Calculated properties

Sn8(SCN)7(SeCN)F8 (space group #8) was studied in r2SCAN+rVV10, where its calculated band gap equals 2.9 eV.
Hf3Al3C5 (space group P63/mmc) was studied in r2SCAN+rVV10, where its elongation of the equilibrium shape equals 1, its flatness of the equilibrium shape equals 1.22, its share of the equilibrium shape on its main form of face equals 46 %, its mean surface energy of the equilibrium shape equals 2.48 J/m² and its formation energy of a 5 nm particle equals -0.487 eV per atom.